Calculated properties

We ran HSE06 on an N atom (bonded to 1 H at 1.02 Å and 3 Si at 1.79 to 1.88 Å; bonded to the added H; 2.0 Å into the amorphous Si3N4 from the interface) at interstitial H (charge +1; 1.5 Å into the amorphous Si3N4 from the interface) in a stack of Si(001) with an overlayer of Si₃N₄ (remark: one small model of the interface) and found that its intrinsic-atomic-orbital (IAO) charge of N (ground state) is -0.95 e.